* an extra Mg atom in amorphous W39Si23N38, relaxed from the largest voids, mean over sites: r²SCAN (remark: a learned potential made the glass) Bader charge of Mg at the transition state of the easiest hop 1.69 e, atoms-in-molecules (AIM) volume of Mg at the saddle of the easiest diffusion jump 5.6 Å³, Mg magmom at the transition state of the easiest hop 0 Bohr magnetons, distance from Mg to its nearest atom at the easiest hop's saddle 2.01 Å